Calculated properties

* amorphous porous organosilicate (SiCOH) with a 2:3 molar ratio of methyl groups to silicon (Si27C18O45H54 structural model), reaction Si-O + H2O → Si-OH + H-O of one molecule with one Si-O bond, at one 1.63 Å bond picked as typical, with the attacked Si bonded to 3 O and 1 C, and the leaving O to 2 Si at an angle of 133° to the bond, in the product: r2SCAN+rVV10 (remark: the glass is a bond-switching model) attacked-Si Bader charge 3.14 e, Bader charge of the leaving oxygen -1.48 e, net Bader charge on the reacting molecule's O -1.47 e, Bader effective charge of the H atom that undergoes transfer 0.67 e
* organosilicate glass (SiCOH) with one methyl group to each Si (modelled as Si22C22O33H66), reaction Si-O + HBr → Si-Br + H-O of one molecule with one Si-O bond, at one 1.64 Å bond picked for a low transition state, with the attacked Si bonded to O at 1.62, O at 1.64, O at 1.65 and C at 1.84 Å, and the leaving O to 2 Si at an angle of 127° to the bond, in the product: r2SCAN+rVV10 (remark: the glass is a bond-switching model) attacked-Si Bader charge 3.02 e, Bader charge of the leaving oxygen -1.47 e, net Bader charge on the reacting molecule's Br -0.70 e, Bader effective charge of the H atom that undergoes transfer 0.63 e